DFT results

Calculations on TiP on 3C-SiC(001) with r²SCAN yield an interface energy of 2.34 J/m².